Computed values

DFT (r2SCAN) run on La₂Mn₂Si₂C (space group C2/m) (remark: With all its spins parallel, the crystal lies 143 meV per spin above this order in r2SCAN, which is far more than in the model. So its spins don't follow the model, and none of these values can be relied on) finished: mean Mn spin moment together with the spin it induces in its surroundings = 2.58 μB
DFT (r2SCAN) run on RhPd4Pt5 (space group P4/mmm) finished: mean Rh spin moment together with the spin it induces in its surroundings = 1.07 μB
r2SCAN+U+rVV10 run on tungsten(V) fluoride (space group C2/c) finished: mean W spin moment together with the spin it induces in its surroundings = 1 μB
DFT (r2SCAN) run on C12H9ClMnN8 (space group P-1) finished: mean Mn spin moment together with the spin it induces in its surroundings = 4.96 μB
DFT (r2SCAN) run on Sr3Nb2MoO9 (space group P-3m1) finished: mean Mo spin moment together with the spin it induces in its surroundings = 1.99 μB
r2SCAN+U run on orthorhombic perovskite NdTiO₃ finished: mean Ti spin moment together with the spin it induces in its surroundings = 1 μB
DFT (r2SCAN) run on Ag₂BiF₆ (space group C2/m) finished: mean Ag spin moment together with the spin it induces in its surroundings = 0.50 μB
DFT (r2SCAN) run on dibarium ferrite (space group P4/mmm) finished: mean Fe spin moment together with the spin it induces in its surroundings = 4.58 μB
r2SCAN+U+rVV10 run on Rb3K3CrI8 (space group C2/m) finished: mean Cr spin moment together with the spin it induces in its surroundings = 4 μB
DFT (r2SCAN) run on TaCo₂Cu (space group I4/mmm) finished: mean Co spin moment together with the spin it induces in its surroundings = 1 μB
r2SCAN+U run on CuFeAsO₆ (space group C2/c) finished: mean Cu spin moment together with the spin it induces in its surroundings = 1 μB, mean Fe spin moment together with the spin it induces in its surroundings = 3 μB
r2SCAN+U run on Ni₂PdF₈ (space group C2/m) finished: mean Ni spin moment together with the spin it induces in its surroundings = 2 μB
DFT (r2SCAN) run on gadolinium nickelate (space group R-3c) finished: mean Gd spin moment together with the spin it induces in its surroundings = 7.99 μB
DFT (r2SCAN) run on HfZrCo (space group Ima2) finished: mean Co spin moment together with the spin it induces in its surroundings = 0.60 μB
DFT (r2SCAN) run on RuSbO₄ (space group P2/c) finished: mean Ru spin moment together with the spin it induces in its surroundings = 1 μB
r2SCAN+U run on cobaltous sulfate (space group Cmcm) finished: mean Co spin moment together with the spin it induces in its surroundings = 3 μB
DFT (r2SCAN) run on LaY₂Pt (space group Pnma) finished: mean La spin moment together with the spin it induces in its surroundings = 0.30 μB, mean Y spin moment together with the spin it induces in its surroundings = 0.25 μB
r2SCAN+U run on YCr(PO4)2 (space group P-3m1) finished: mean Cr spin moment together with the spin it induces in its surroundings = 3 μB
DFT (r2SCAN) run on VTe₃ (space group Cmcm) finished: mean V spin moment together with the spin it induces in its surroundings = 0.69 μB
DFT (r2SCAN) run on TiNi₄Pt (space group F-43m) finished: mean Ni spin moment together with the spin it induces in its surroundings = 0.31 μB
DFT (r2SCAN) run on Mg2Co2Ge (space group P4/mbm) (remark: With all its spins parallel, the crystal lies 50 meV per spin above this order in r2SCAN, which is far more than in the model. So its spins don't follow the model, and none of these values can be relied on) finished: mean Co spin moment together with the spin it induces in its surroundings = 1.22 μB
r2SCAN+U run on Na₄Cu₃FeO₈ (space group R-3m) finished: mean Cu spin moment together with the spin it induces in its surroundings = 2 μB, mean Fe spin moment together with the spin it induces in its surroundings = 5 μB
r2SCAN+rVV10 run on AgC2S2O6F6 (space group P-1) finished: mean Ag spin moment together with the spin it induces in its surroundings = 1 μB
DFT (r2SCAN) run on CaAgRuF₆ (space group P4₂nm) finished: mean Ru spin moment together with the spin it induces in its surroundings = 1 μB